Calculated properties

compound; case; method; remark; result
fcc Cu(110) with an O coverage of 12.9 atoms/nm², randomly deposited and annealed; 2-sample average, 108 Å² lateral cell; PBEsol + Boltzmann transport; "the same calculation in r2SCAN missed its lab check; some of the deposited atoms didn't stay; a lower electronic state was found but not used"; "complement of the specularity parameter, 1 - p (0 for specular scattering) 0.582; thickness-normalized surface resistivity contribution, Δρ·t per surface, thick film, current-direction average 7.63 μΩ cm nm; excess resistivity × film thickness per surface, thick-film limit, for current flow along [1-10] 7.35 μΩ cm nm; excess resistivity × film thickness per surface, thick-film limit, for current flow along [001] 7.91 μΩ cm nm"
Si-terminated C54 TiSi2(010) with a flat, clean surface; cut with its top layer 0.72 Å above the next (Ti) layer, 163 Å² surface cell, with a the shortest axis and c the longest; PBEsol + Boltzmann transport; "the same calculation in r2SCAN missed its lab check on pure metals; the bare face reconstructs in this cell"; "complement of the specularity parameter, 1 - p (0 for specular scattering) 0.422; thickness-normalized surface resistivity contribution, Δρ·t per surface, thick film, current-direction average 8.18 μΩ cm nm; excess resistivity × film thickness per surface, thick-film limit, for current flow along [100] 4.53 μΩ cm nm; excess resistivity × film thickness per surface, thick-film limit, for current flow along [001] 12.00 μΩ cm nm; diffuse scattering fraction 1 - p before relaxation (0 for specular scattering) 0.158; surface-scattering contribution to the resistivity–thickness product per surface, thick-film limit, for fully diffuse scattering (p = 0) 19.38 μΩ cm nm"
P21/m AuAl(010) with one adsorbed F atom per cell; 160 Å² surface cell, cell with β = 92°; PBEsol + Boltzmann transport; "the same calculation in r2SCAN missed its lab check on pure metals; a wider cell would probably scatter more"; "complement of the specularity parameter, 1 - p (0 for specular scattering) 0.270; thickness-normalized surface resistivity contribution, Δρ·t per surface, thick film, current-direction average 5.42 μΩ cm nm; excess resistivity × film thickness per surface, thick-film limit, for current flow along [100] 7.22 μΩ cm nm; added resistivity times thickness per surface of a thick film (current perpendicular to [100]) 3.63 μΩ cm nm; diffuse surface scattering cross section per defect 7.6 Å²; resistivity-thickness product increment from surface defects, per unit areal density (1 nm⁻²), referenced to the clean surface 1.52 μΩ cm nm"
H/Ru(11-20) (hcp Ru) at 7.5 H atoms/nm² after random deposition and annealing; 2-sample average, 80 Å² lateral cell; PBEsol + Boltzmann transport; the same calculation in r2SCAN missed its lab check; "complement of the specularity parameter, 1 - p (0 for specular scattering) 0.727; thickness-normalized surface resistivity contribution, Δρ·t per surface, thick film, current-direction average 5.63 μΩ cm nm; excess resistivity × film thickness per surface, thick-film limit, for current flow along [0001] 3.00 μΩ cm nm; excess resistivity × film thickness per surface, thick-film limit, for current flow along [1-100] 8.26 μΩ cm nm"
clean, flat face-centered cubic Rh(511) surface; primitive surface mesh; r2SCAN + Boltzmann transport; this method missed its lab check; "complement of the specularity parameter, 1 - p (0 for specular scattering) 0.766; thickness-normalized surface resistivity contribution, Δρ·t per surface, thick film, current-direction average 4.99 μΩ cm nm; excess resistivity × film thickness per surface, thick-film limit, for current flow along [01-1] 3.94 μΩ cm nm; excess resistivity × film thickness per surface, thick-film limit, for current flow along [2-5-5] 6.04 μΩ cm nm; diffuse scattering fraction 1 - p before relaxation (0 for specular scattering) 0.738; surface-scattering contribution to the resistivity–thickness product per surface, thick-film limit, for fully diffuse scattering (p = 0) 6.52 μΩ cm nm"
fcc Ir(111) with a C coverage of 7.8 atoms/nm², randomly deposited and annealed; 2-sample average, 102 Å² lateral cell; PBEsol + Boltzmann transport; the same calculation in r2SCAN missed its lab check; "complement of the specularity parameter, 1 - p (0 for specular scattering) 0.831; Δρ·d per surface, thick-film limit 4.88 μΩ cm nm"
bcc Mo(211) roughened by 0.25 monolayer of its own atoms on random lattice sites; 2-sample average, 146 Å² lateral cell; r2SCAN + Boltzmann transport; this method missed its lab check; "complement of the specularity parameter, 1 - p (0 for specular scattering) 0.742; thickness-normalized surface resistivity contribution, Δρ·t per surface, thick film, current-direction average 8.51 μΩ cm nm; excess resistivity × film thickness per surface, thick-film limit, for current flow along [1-1-1] 7.55 μΩ cm nm; excess resistivity × film thickness per surface, thick-film limit, for current flow along [01-1] 9.47 μΩ cm nm"
CsCl-type NiAl(110) with 7.5 F atoms per nm², deposited at random and annealed; mean of 2 samples, 93 Å² surface cell; r2SCAN + Boltzmann transport; this method missed its lab check on pure metals; "complement of the specularity parameter, 1 - p (0 for specular scattering) 0.756; thickness-normalized surface resistivity contribution, Δρ·t per surface, thick film, current-direction average 10.47 μΩ cm nm; excess resistivity × film thickness per surface, thick-film limit, for current flow along [001] 7.43 μΩ cm nm; excess resistivity × film thickness per surface, thick-film limit, for current flow along [1-10] 13.52 μΩ cm nm"
CoSi2(111) (CaF2 structure type, Si termination) + 1 adsorbed F atom per surface unit of the calculation; termination whose next layer down is (Co) at a depth of 0.77 Å, periodic surface cell of 147 Å²; r2SCAN + Boltzmann transport; this method missed its lab check on pure metals; "complement of the specularity parameter, 1 - p (0 for specular scattering) 0.428; Δρ·d per surface, thick-film limit 8.09 μΩ cm nm; diffuse surface scattering cross section per defect 16.9 Å²; resistivity-thickness product increment from surface defects, per unit areal density (1 nm⁻²), referenced to the clean surface 3.18 μΩ cm nm"